Sr3Zr2Nb2O12 in R-3m by DFT-PBE (remark: doubtful: it includes the strain energy of another functional's geometry) => energy of formation -3.01 eV per atom
Th3Sc in Pm-3m by PET-MAD-S 1.6 (machine-learned potential) => energy of formation -0.03 eV per atom